DFT results

We ran SCAN on Ge2 Hf1 N4 O2 Si1 in P1, #1 (remark: doubtful: it includes the strain energy of another functional's geometry) and found that its energy of mixing from GeSiN2O and GeHfN2O in the Cm structure is 26.02 meV/atom.